Computed values

1. LaSc2Ga4 in Immm, (100) surface, 8.1 Å film: DFT (r2SCAN) mean distance to the nearest neighbour 2.678 Å, distance between the film's outermost nuclei 6.599 Å, shortest distance between two atoms 2.409 Å
2. PbSnSe2 in P4/nmm, (100) surface, 4.4 Å film: DFT-PBEsol mean distance to the nearest neighbour 2.778 Å, distance between the film's outermost nuclei 2.031 Å, shortest distance between two atoms 2.752 Å
3. Ta4Mn in I4/m, (100) surface, 10.8 Å film: DFT (r2SCAN) mean distance to the nearest neighbour 2.627 Å, distance between the film's outermost nuclei 9.988 Å, shortest distance between two atoms 2.513 Å
4. IrGaGe2 in Cmcm, (110) surface, 10.7 Å film: DFT (r2SCAN) mean distance to the nearest neighbour 2.480 Å, distance between the film's outermost nuclei 9.399 Å, shortest distance between two atoms 2.414 Å
5. CsCl2 in C2/m, (010) surface, 4.7 Å film: DFT-PBEsol mean distance to the nearest neighbour 2.699 Å, distance between the film's outermost nuclei 2.588 Å, shortest distance between two atoms 2.168 Å
6. PbClI in P4/nmm, (100) surface, 14.2 Å film: DFT (r2SCAN) mean distance to the nearest neighbour 2.894 Å, distance between the film's outermost nuclei 13.26 Å, shortest distance between two atoms 2.708 Å
7. Ru2Ir in P-3m1, (10-10) surface, 9.4 Å film: DFT (r2SCAN) mean distance to the nearest neighbour 2.612 Å, distance between the film's outermost nuclei 7.594 Å, shortest distance between two atoms 2.581 Å
8. AgSnMnTe3 in P21/m, (001) surface, 9.3 Å film: DFT-PBEsol mean distance to the nearest neighbour 2.797 Å, distance between the film's outermost nuclei 7.586 Å, shortest distance between two atoms 2.703 Å
9. Au3Ag2In2 in P-1, (001) surface, 19.8 Å film: DFT (r2SCAN) mean distance to the nearest neighbour 2.857 Å, distance between the film's outermost nuclei 18.49 Å, shortest distance between two atoms 2.767 Å
10. VPtB in Cmcm, (001) surface, 5.8 Å film: DFT (r2SCAN) mean distance to the nearest neighbour 2.030 Å, distance between the film's outermost nuclei 4.425 Å, shortest distance between two atoms 1.718 Å
11. Hf2TaSi2 in P4/mbm, (100) surface, 10.2 Å film: DFT (r2SCAN) mean distance to the nearest neighbour 2.578 Å, distance between the film's outermost nuclei 8.914 Å, shortest distance between two atoms 2.431 Å
12. Y2IrNiAl in Imm2, (100) surface, 6.2 Å film: DFT (r2SCAN) mean distance to the nearest neighbour 2.580 Å, distance between the film's outermost nuclei 4.229 Å, shortest distance between two atoms 2.411 Å
13. Hg3ZrSe2Br6 in P21/c, (001) surface, 13.5 Å film: hybrid DFT (HSE06) mean distance to the nearest neighbour 2.541 Å, distance between the film's outermost nuclei 11.67 Å, shortest distance between two atoms 2.446 Å
14. Pt2Ni2Cu5Al in C2, (100) surface, 4.2 Å film: DFT (r2SCAN) mean distance to the nearest neighbour 2.490 Å, distance between the film's outermost nuclei 2.317 Å, shortest distance between two atoms 2.393 Å
15. HfSnPtSe6 in Cm, freestanding sheet, 1 layer: HSE06+D3 mean distance to the nearest neighbour 2.574 Å, height between the outermost atoms 3.182 Å, lattice constant a 3.744 Å, lattice constant b 18.96 Å
16. ThCr2Si2-type BaRu2As2, (101) surface, 3.9 Å film: DFT (r2SCAN) mean distance to the nearest neighbour 2.589 Å, distance between the film's outermost nuclei 2.846 Å, shortest distance between two atoms 2.345 Å